DFT results

Al4 Ta1 Ti1 (Amm2, no. 38) | r²SCAN | density of states N(E) averaged over approximately EF ± 0.2 eV 0.368 states/eV per atom
Ti2NCl (P-6m2), (11-20) surface, 9.0 Å film | GGA-PBE | density of states N(E) averaged over approximately EF ± 0.2 eV 0.728 states/eV per atom